Calculated properties

compound  symmetry  system  method  remark  result
gaseous MoH2⁻  -  sextet, anion of: molybdenum dihydride  ωB97X-D3(BJ)  -  stockholder (Hirshfeld) charge on Mo -0.34 e; Hirshfeld atomic charge of each H -0.33 e; Hirshfeld spin population on the Mo atom 4.90; Hirshfeld spin population on each H atom 0.05
MoO2Cl2* + SiH3* -> MoO2Cl* + SiH3Cl* on Si-terminated Mo3Si (110)  -  -  RPBE//rev-vdW-DF2  this method puts whole depositions too far uphill  energy of reaction with all species adsorbed separately -0.82 eV
process Sn(OAc)2(g) + e⁻ → Sn(OAc)(g) + OAc⁺(g, rearranged) + 2e⁻  -  -  B2GP-PLYP-D3(BJ)//ωB97X-D3(BJ)  not checked against measurements  0 K thermochemical limit for the reaction 11.80 eV
the aqueous reaction HF + H4O7Si4 (SMILES O[Si]12O[SiH]3O[SiH](O[SiH](O3)O1)O2) → H3FO6Si4 (SMILES F[Si]12O[SiH]3O[SiH](O[SiH](O3)O1)O2) + H2O  -  undissociated molecules at 1 mol/L in pure water, no explicit solvent  DLPNO-CCSD(T)/CBS//B3LYP-D4 plus ωB97M-V/SMD solvation  checked against only a few measurements; the continuum hydrates HF too weakly  Gibbs free energy of reaction at 25 °C -19.1 kJ/mol
Zn in place of one Ta atom 4.6 Å below the Ta(110) surface  -  -  RPBE on rescaled rev-vdW-DF2 geometries  the same calculation in rev-vdW-DF2 missed its lab check on pure metals  E_sub (Zn replacing Ta, solid Zn and Ta as references) 0.40 eV
Si(100)-(2×1) with the dangling bond of every dimer atom saturated by one Cl  -  Mo atom (in Cl2MoO2; bonded to 2 O and 2 Cl, and to Cl of the surface) of reacted MoO2Cl2 (turned into Cl3MoO2 (with Cl from the slab, on Si)), coverage = 0.85/nm2  r²SCAN+rVV10  other products may be lower  shortest Mo–O bond length 1.65 Å; maximum Mo–O bond length 1.87 Å; shortest Mo–Cl bond length 2.29 Å; maximum Mo–Cl bond length 2.37 Å; r(Mo_ads–Cl_surf) 2.26 Å; height above the topmost non-hydrogen atom of the adsorbate-free surface 1.1 Å
gas-phase reaction Al(CH3CH(CH3)O)(CH3)2 + Si(OH)(OSiH3)3 → Al(OSi(OSiH3)3)(CH3)2 + CH3CH(CH3)OH  -  second reactant: a molecular model of a lone silanol; surface modeled: silica  ωB97X-D3(BJ)  the new group bends back onto the metal, which a surface may not allow  d(Al–O) of the new bond in the first product 1.73 Å; first-product Mayer bond order for the newly created Al–O bond 1.01; partial atomic charge (Hirshfeld) on Al in product 1 0.56 e
Al3Sc  Pm-3m  free-standing 0.92 nm diameter [100] nanowire, 16 atoms/cell, cell formula Al12Sc4, 300 K, I ∥ wire axis  r2SCAN  not checked against measurements; very sensitive to the Fermi level  ballistic Landauer conductance 2.57 G₀; specific ballistic conductance Gb/A 0.299 ×10¹⁵ S/m²; Sharvin conductance per unit area relative to the bulk value 0.514; conductivity ratio σ/σ_bulk assuming equal, constant relaxation times 0.215